Computed values

We ran DFT-PBEsol on LaYAg₂ (Fm-3m, #225) and found that its average DOS within approximately ±0.4 eV of the Fermi level is 0.982 states/eV per atom.
When Ti₂WMoS₈ (Imm2, #44) is calculated with r2SCAN+D3(BJ) (remark: doubtful: the average over energy may be far from the value at the Fermi level itself, and can even change the other way), the average DOS within approximately ±0.4 eV of the Fermi level is 0.271 states/eV per atom.
When MgScTa (Fmm2, #42) is calculated with v2-sregTM (remark: doubtful: the average over energy may be far from the value at the Fermi level itself, and can even change the other way), the average DOS within approximately ±0.4 eV of the Fermi level is 0.644 states/eV per atom.
We ran r2SCAN+D3(BJ) on P substituting for S (next to 2 Mo and 1 V) in V2TiMoS8 (Pmm2) (12.5% P) and found that its average DOS within approximately ±0.4 eV of the Fermi level is 0.323 states/eV per atom, its spin polarisation in the vicinity of the Fermi level is 5.33 %, its net magnetic moment of the simulation cell (spin only) is 1.893 μB and its maximum spin magnetic moment on a single atom is 1.366 μB.
We ran DFT (LDA) on IrCu2 (P-3m1) and found that its average DOS within approximately ±0.4 eV of the Fermi level is 0.674 states/eV per atom.
When NbRhSi (Pnma, #62) is calculated with DFT-PBEsol, the average DOS within approximately ±0.4 eV of the Fermi level is 0.421 states/eV per atom.
When Bi substituting for Sn in IrSn2 (Fm-3m) (1 in 16) is calculated with DFT-PBEsol, the average DOS within approximately ±0.4 eV of the Fermi level is 0.434 states/eV per atom.
When SrMg₂SnSi (I4mm, #107) is calculated with OFR2, the average DOS within approximately ±0.4 eV of the Fermi level is 0.330 states/eV per atom.
When Si substituting for Al (next to 7 Ag and 5 Al) in Ag5Al7 (P2/m) (1 in 14) is calculated with DFT (LDA), the average DOS within approximately ±0.4 eV of the Fermi level is 0.321 states/eV per atom.
When Sc6Sn2O (P-3m1) is calculated with DFT-r2SCAN, the average DOS within approximately ±0.4 eV of the Fermi level is 1.038 states/eV per atom.
We ran DFT-PBEsol on Sr2Zn4AlSn3 (C222) and found that its average DOS within approximately ±0.4 eV of the Fermi level is 0.249 states/eV per atom.
When W₂B₃ (Imm2, #44) is calculated with revTPSS, the average DOS within approximately ±0.4 eV of the Fermi level is 0.268 states/eV per atom.